* wurtzite zinc monoxide, Zn vacancy (VZn), charge +1, spin 3/2, about C3v symmetry, nucleus: Zn with 4 O at 1.94 to 2.00 Å, 2.0 Å from the atom with the most spin, mean of 6 alike: HSE06 quadrupole coupling eQVzz/h of ⁶⁷Zn 17.0 MHz, field-gradient asymmetry η 0.30, net spin on the atom (in its Voronoi cell) 0.005 electrons, net s spin on the atom (in its PAW sphere) -0.005 electrons, net p spin on the atom (in its PAW sphere) -0.006 electrons, net d spin on the atom (in its PAW sphere) 0.016 electrons